compound; symmetry; theory; remark; enthalpy of formation [eV per atom]
Mn₃Al₅; Cmmm; DFT-r2SCAN; doubtful: it includes the strain energy of another functional's geometry; -0.3
IrCu4Ag4; I4/mmm; r2SCAN+rVV10; doubtful: it includes the strain energy of another functional's geometry; 0.2